{"formula": "ordered Ga₀.₅Al₀.₅Sb", "sg": "I4̄2d", "case": "Mg_Al defect, in the growth limit that most favours this defect", "xc": "r²SCAN+rVV10 with HSE06 band edges", "formation energy (EF = Eg/2) [eV]": 0.18}
{"formula": "argyrodite Ag₈GeS₆", "case": "V_S defect, Wyckoff position 4a (0.12, 0.27, -0.01)", "xc": "DD-RSH-CAM", "remark": "further charges may be stable", "(+2/0) level relative to the valence band maximum [eV]": 0.55, "(+2/0) level's depth below the conduction band minimum [eV]": 1.21}
{"formula": "Ba₂PtO₃", "sg": "Immm", "case": "(110) facet, terminated by O over Ba₂PtO₂", "xc": "r2SCAN meta-GGA", "workfunction [eV]": 3.96}
{"formula": "ordered Ge₀.₅Si₀.₅S₂", "sg": "I4̄", "case": "(001) facet, terminated by half a layer of Ge over 2 S, from the bulk band edges", "xc": "r2SCAN meta-GGA", "ionization potential (IP) [eV]": 6.97}